First-principles data

Crystal  Case  Method  Remark  Result
neon–tungsten neutral-atom pair in isolation  for the lowest-energy unrestricted determinant found  scalar-relativistic r2SCAN  -  2M_S at R = 2 Å 6; 2M_S at R = 2.2 Å 6; 2M_S at R = 2.4 Å 6; 2M_S at R = 2.6 Å 6; 2M_S at R = 2.8 Å 6; 2M_S at R = 3 Å 6
hydrogen–carbon neutral-atom pair in isolation  for the lowest-energy unrestricted determinant found  scalar-relativistic r2SCAN  -  2M_S at R = 0.25 Å 3; 2M_S at R = 0.3 Å 3; 2M_S at R = 0.35 Å 3; 2M_S at R = 0.4 Å 3; 2M_S at R = 0.45 Å 3; 2M_S at R = 0.5 Å 3
xenon–tungsten neutral-atom pair in isolation  for the lowest-energy unrestricted determinant found  scalar-relativistic CCSD(T)  unlike r2SCAN's  2M_S at R = 0.6 Å 2; 2M_S at R = 1.3 Å 0.00; 2M_S at R = 2.4 Å 4
fluorine–platinum neutral-atom pair in isolation  for the lowest-energy unrestricted determinant found  scalar-relativistic r2SCAN  -  2M_S at R = 0.6 Å 1; 2M_S at R = 0.7 Å 1; 2M_S at R = 0.8 Å 1; 2M_S at R = 0.9 Å 1; 2M_S at R = 1 Å 1; 2M_S at R = 1.1 Å 1
boron–iodine neutral-atom pair in isolation  for the lowest-energy unrestricted determinant found  scalar-relativistic r2SCAN  -  2M_S at R = 0.2 Å 2; 2M_S at R = 0.25 Å 2; 2M_S at R = 0.3 Å 2; 2M_S at R = 0.35 Å 2; 2M_S at R = 0.4 Å 2; 2M_S at R = 0.45 Å 2
selenium–ruthenium neutral-atom pair in isolation  for the lowest-energy unrestricted determinant found  scalar-relativistic r2SCAN  -  2M_S at R = 1.4 Å 0.00; 2M_S at R = 1.5 Å 0.00; 2M_S at R = 1.6 Å 0.00; 2M_S at R = 1.8 Å 4; 2M_S at R = 2 Å 4
argon–gallium neutral-atom pair in isolation  for the lowest-energy unrestricted determinant found  scalar-relativistic r2SCAN  -  2M_S at R = 1.1 Å 1; 2M_S at R = 1.2 Å 1; 2M_S at R = 1.3 Å 1; 2M_S at R = 1.4 Å 1; 2M_S at R = 1.5 Å 1; 2M_S at R = 1.6 Å 1
silicon–germanium neutral-atom pair in isolation  for the lowest-energy unrestricted determinant found  scalar-relativistic MP2  unlike r2SCAN's  2M_S at R = 0.4 Å 0.00; 2M_S at R = 1.8 Å 0.00
titanium–cesium neutral-atom pair in isolation  for the lowest-energy unrestricted determinant found  scalar-relativistic ωB97M-V  unlike r2SCAN's  2M_S at R = 0.4 Å 3; 2M_S at R = 1.5 Å 3
nitrogen–potassium neutral-atom pair in isolation  for the lowest-energy unrestricted determinant found  scalar-relativistic r2SCAN  -  2M_S at R = 0.1 Å 2; 2M_S at R = 0.125 Å 2; 2M_S at R = 0.15 Å 2; 2M_S at R = 0.2 Å 2; 2M_S at R = 0.25 Å 2; 2M_S at R = 0.3 Å 2
an isolated pair of neutral Mg and Tc atoms  lowest electronic state found, spin-unrestricted  scalar-relativistic r2SCAN  -  2M_S at R = 0.2 Å 1; 2M_S at R = 0.25 Å 1; 2M_S at R = 0.3 Å 1; 2M_S at R = 0.35 Å 1; 2M_S at R = 0.4 Å 1; 2M_S at R = 0.45 Å 1
antimony–rhenium neutral-atom pair in isolation  for the lowest-energy unrestricted determinant found  scalar-relativistic r2SCAN  -  2M_S at R = 1 Å 0.00; 2M_S at R = 1.1 Å 0.00; 2M_S at R = 1.2 Å 0.00; 2M_S at R = 1.3 Å 0.00; 2M_S at R = 1.4 Å 0.00; 2M_S at R = 1.5 Å 2
technetium–cesium neutral-atom pair in isolation  for the lowest-energy unrestricted determinant found  scalar-relativistic PBE0  unlike r2SCAN's  2M_S at R = 0.5 Å 2; 2M_S at R = 1.8 Å 2; 2M_S at R = 2 Å 2
ruthenium–indium neutral-atom pair in isolation  for the lowest-energy unrestricted determinant found  scalar-relativistic Hartree-Fock  unlike r2SCAN's  2M_S at R = 1.5 Å 3; 2M_S at R = 1.6 Å 3
vanadium–bismuth neutral-atom pair in isolation  for the lowest-energy unrestricted determinant found  scalar-relativistic Hartree-Fock  unlike r2SCAN's  2M_S at R = 0.5 Å 2
pair of neutral Sn atoms in vacuum  for the lowest-energy unrestricted determinant found  scalar-relativistic r2SCAN  spin-contaminated, so the true ground state's may differ  2M_S at R = 0.9 Å 0.00